DFT results

According to PBEsol, Nb2C (P-3m1) has a density of states within about 0.2 eV of the Fermi level of 0.470 states/eV per atom and a mean Fermi velocity of 2.972 10⁵ m/s.
According to PBEsol, the (100) surface plane of In1 N6 Sc5 (C2/m) (14.3 Å thick film) has an electron affinity of 3.4 eV.
At the PBE level, the (100) surface plane of Cu2Sb-type manganese aluminum germanide (9.6 Å thick film) shows a work function of 4.5 eV.
At the LDA level, ordered W0.5Mo0.5O2 (Cm) (remark: doubtful: it includes the strain energy of another functional's geometry) shows an energy of formation of -2.3 eV per atom.
At the r²SCAN level, a nanosheet of ordered PbSe0.75S0.25 (remark: doubtful: the cell and its end members may not have kept one structure) shows an energy of mixing from PbSe and PbS as such sheets of 7.376 meV/atom.
According to PBEsol, a (111)-oriented slab of La3 Mg1 (around 12 angstroms thick, outermost lanthanum swapped out for silver) has a work function of 3.5 eV.
According to PBE, the (101) surface plane of copper(II) oxide (CuO) (P4_2/mmc) (5.1 Å thick film) has a surface energy of 0.5 J/m².
According to rSCAN, Cu2 Hf1 In2 O8 Sn1 (Imm2) (remark: doubtful: it includes the strain energy of another functional's geometry) has an energy of formation of -1.8 eV per atom.